the reaction Mo(CH2CHCH2)Cp(CO)2* → Mo(CH2CHCH2)(CO)2* + (Cp)* on Mo(321) precovered with 1.8 CH2CHCH2 per nm², 1.67 nm² cell by harmonic transition-state theory on optB88-vdW//rev-vdW-DF2 (remark: the same calculation in rev-vdW-DF2 missed its lab check on clean surfaces' barriers; the layer rearranges into a higher form than its reference, and a lower one may exist; the search may have missed a lower arrangement of the layer; may be too fast, as any rise to the separated fragments isn't counted) -> common logarithm of the reaction probability per surface collision from the gas phase at 300 °C, layer blocking not included 0.0
HCl* → Cl* + H* on Cl-precovered Ru(0001) (6.9 Cl atoms/nm²), slab cell with a surface area of 1.02 nm² by harmonic transition-state theory on r2SCAN+rVV10//rev-vdW-DF2 (remark: the same calculation in rev-vdW-DF2 missed its lab check on clean surfaces' barriers; any barrier to entering the layer is left out; the saddle is mainly another motion than the bond's breaking) -> common logarithm of the reaction probability per surface collision from the gas phase at 300 °C, layer blocking not included -1.2